First-principles data

When orthorhombic PtSi [Pnma] is calculated with RPBE (remark: not checked against measurements; the lattice has imaginary phonons at 295 K in one or more functionals), the ballistic conductance per unit area across the (111) plane is 0.444 ×10¹⁵ S/m² and the ⟨G/A⟩ in the ballistic limit, averaged over all plane normals is 0.433 ×10¹⁵ S/m².
When Ca5Pb3 [P63/mcm] (r2SCAN structure) is calculated with DFT (r2SCAN), the ballistic conductance per unit area across the (0001) plane is 0.330 ×10¹⁵ S/m², the ballistic conductance per unit area across the (10-10) plane is 0.130 ×10¹⁵ S/m², the ballistic conductance per unit area across the (11-20) plane is 0.129 ×10¹⁵ S/m² and the ballistic conductance per unit area across the (10-11) plane is 0.272 ×10¹⁵ S/m².
We ran DFT-PBEsol on D022-TiGa3 (r2SCAN-relaxed structure) and found that its ballistic conductance per unit area across the (001) plane is 0.489 ×10¹⁵ S/m², its ballistic conductance per unit area across the (100) plane is 0.548 ×10¹⁵ S/m², its ballistic conductance per unit area across the (110) plane is 0.497 ×10¹⁵ S/m², its ballistic conductance per unit area across the (101) plane is 0.548 ×10¹⁵ S/m² and its ballistic conductance per unit area across the (111) plane is 0.502 ×10¹⁵ S/m².
We ran r2SCAN + SOC on YIrGe [Pnma] (structure optimized with r2SCAN, axes chosen so that c > a > b) and found that its ballistic conductance per unit area across the (111) plane is 0.255 ×10¹⁵ S/m².
When SrIn3 [P63/mmc] (r2SCAN structure) is calculated with LAK, the ballistic conductance per unit area across the (0001) plane is 0.635 ×10¹⁵ S/m², the ballistic conductance per unit area across the (10-10) plane is 0.437 ×10¹⁵ S/m², the ballistic conductance per unit area across the (11-20) plane is 0.453 ×10¹⁵ S/m² and the ballistic conductance per unit area across the (10-11) plane is 0.594 ×10¹⁵ S/m².
We ran LAK on KNb4O6 [P4/mmm] (r2SCAN-relaxed structure) and found that its ballistic conductance per unit area across the (001) plane is 0.321 ×10¹⁵ S/m², its ballistic conductance per unit area across the (100) plane is 0.350 ×10¹⁵ S/m², its ballistic conductance per unit area across the (110) plane is 0.303 ×10¹⁵ S/m², its ballistic conductance per unit area across the (101) plane is 0.371 ×10¹⁵ S/m² and its ballistic conductance per unit area across the (111) plane is 0.335 ×10¹⁵ S/m².
We ran TASK on Mo3B2 [P4/mbm] (remark: not checked against measurements) and found that its ballistic conductance per unit area across the (001) plane is 0.791 ×10¹⁵ S/m², its ballistic conductance per unit area across the (100) plane is 0.907 ×10¹⁵ S/m², its ballistic conductance per unit area across the (110) plane is 0.877 ×10¹⁵ S/m², its ballistic conductance per unit area across the (101) plane is 0.791 ×10¹⁵ S/m², its ballistic conductance per unit area across the (111) plane is 0.803 ×10¹⁵ S/m² and its ⟨G/A⟩ in the ballistic limit, averaged over all plane normals is 0.852 ×10¹⁵ S/m².
When BaMg2Ge2 [I4/mmm] (r2SCAN-relaxed structure) is calculated with LAK, the ballistic conductance per unit area across the (001) plane is 0.0963 ×10¹⁵ S/m², the ballistic conductance per unit area across the (100) plane is 0.0970 ×10¹⁵ S/m², the ballistic conductance per unit area across the (110) plane is 0.102 ×10¹⁵ S/m², the ballistic conductance per unit area across the (101) plane is 0.0991 ×10¹⁵ S/m² and the ballistic conductance per unit area across the (111) plane is 0.102 ×10¹⁵ S/m².
We ran DFT-PBEsol on Pd5In3 [Pbam] (DFT-r2SCAN optimised structure, c0 < a0 < b0) and found that its ballistic conductance per unit area across the (111) plane is 0.476 ×10¹⁵ S/m².
When HfNiP [Pnma] (structure optimized with r2SCAN, axes chosen so that c > a > b) is calculated with r2SCAN + SOC, the ballistic conductance per unit area across the (111) plane is 0.336 ×10¹⁵ S/m².
When YRh3Si2 [Imma] (r2SCAN structure, axes c < a < b) is calculated with r2SCAN + SOC, the ballistic conductance per unit area across the (001) plane is 0.142 ×10¹⁵ S/m², the ballistic conductance per unit area across the (100) plane is 0.283 ×10¹⁵ S/m², the ballistic conductance per unit area across the (010) plane is 0.142 ×10¹⁵ S/m², the ballistic conductance per unit area across the (110) plane is 0.246 ×10¹⁵ S/m², the ballistic conductance per unit area across the (101) plane is 0.212 ×10¹⁵ S/m² and the ballistic conductance per unit area across the (011) plane is 0.145 ×10¹⁵ S/m².
When LiSr2Ge3 [Fmmm] (structure optimized with r2SCAN, axes chosen so that c > b > a) is calculated with LAK, the ballistic conductance per unit area across the (001) plane is 0.0693 ×10¹⁵ S/m², the ballistic conductance per unit area across the (100) plane is 0.105 ×10¹⁵ S/m², the ballistic conductance per unit area across the (010) plane is 0.0506 ×10¹⁵ S/m², the ballistic conductance per unit area across the (110) plane is 0.0833 ×10¹⁵ S/m², the ballistic conductance per unit area across the (101) plane is 0.0972 ×10¹⁵ S/m² and the ballistic conductance per unit area across the (011) plane is 0.0647 ×10¹⁵ S/m².
When In4PbBi3 [I4/mcm] (r2SCAN-relaxed structure) is calculated with LAK (remark: without dispersion, so weakly bound layers or chains may lie too far apart), the ballistic conductance per unit area across the (001) plane is 0.173 ×10¹⁵ S/m², the ballistic conductance per unit area across the (100) plane is 0.386 ×10¹⁵ S/m², the ballistic conductance per unit area across the (110) plane is 0.364 ×10¹⁵ S/m², the ballistic conductance per unit area across the (101) plane is 0.343 ×10¹⁵ S/m² and the ballistic conductance per unit area across the (111) plane is 0.345 ×10¹⁵ S/m².
We ran RPBE on YNi2Si2 [I4/mmm] (remark: not checked against measurements) and found that its ballistic conductance per unit area across the (001) plane is 0.804 ×10¹⁵ S/m², its ballistic conductance per unit area across the (100) plane is 0.652 ×10¹⁵ S/m², its ballistic conductance per unit area across the (110) plane is 0.625 ×10¹⁵ S/m², its ballistic conductance per unit area across the (101) plane is 0.699 ×10¹⁵ S/m², its ballistic conductance per unit area across the (111) plane is 0.654 ×10¹⁵ S/m² and its ⟨G/A⟩ in the ballistic limit, averaged over all plane normals is 0.718 ×10¹⁵ S/m².
We ran DFT (r2SCAN) on TaRuTe4 [Pmn21] (r2SCAN structure, axes a < b < c) (remark: without dispersion, so weakly bound layers or chains may lie too far apart) and found that its ballistic conductance per unit area across the (111) plane is 0.237 ×10¹⁵ S/m².
We ran r2SCAN + SOC on half-Heusler MgPtSb (r2SCAN-relaxed structure) and found that its ballistic conductance per unit area across the (001) plane is 0.578 ×10¹⁵ S/m², its ballistic conductance per unit area across the (110) plane is 0.590 ×10¹⁵ S/m² and its ballistic conductance per unit area across the (111) plane is 0.623 ×10¹⁵ S/m².